Formula, Symmetry, Functional, Remark, Electron band mass [m_0]
B2NP, No. 115, HSE06 hybrid DFT, -, 0.33
ordered K0.4Na0.6H, No. 12, r2SCAN+SOC, -, 0.57
Al5PAs3Sb, No. 160, r2SCAN meta-GGA, -, 0.34
ordered Mg0.25Hg0.75Se, No. 215, r2SCAN+rVV10, doubtful: the gap is so narrow that the bands may be inverted, 0.03
CaCdPH, R-3m, DFT (PBEsol), -, 0.49
RhRbTe2, No. 160, vdW-DF2, -, 0.26
MgHg3S4, C2/m, DFT-LDA, doubtful, 0.47
ordered In0.4Al0.6Sb, No. 44, r2SCAN meta-GGA, -, 0.07
Ta4SrBaO12, No. 10, DFT (PBEsol), -, 0.96
Fr2Cs3RbH6, Cm, r2SCAN+D3(BJ)-ATM+SOC, doubtful, 0.45
Cu2CaSe2, No. 164, GAM, -, 0.12
Pb2CaBr2Cl4, No. 8, r2SCAN+rVV10, -, 0.62
Cs2TeSOF4, No. 8, HSE06 hybrid DFT, -, 0.95
AgK2Cs3Sb2, No. 166, DFT-LDA, -, 0.19
Ga2Al2GeSb2Te, No. 5, r2SCAN+D3(BJ), -, 0.17
Sn3SeS5, No. 156, r2SCAN meta-GGA, -, 0.44